[r2SCAN+rVV10] clean AlN(0001)-(2×2) with Al adatoms, neutral B atom on Al's site, 1.00 nm² supercell (remark: this method missed its lab check): segregation energy from the fifth atomic layer to an adatom's place (negative if favourable) = -1.73 eV, segregation energy from the fifth atomic layer to the top atomic layer (a site that bears an adatom) (negative if favourable) = -0.56 eV, segregation energy from the fifth atomic layer to the top atomic layer (a threefold site) (negative if favourable) = -0.84 eV, segregation energy from the fifth to the third atomic layer (negative if favorable) = -0.13 eV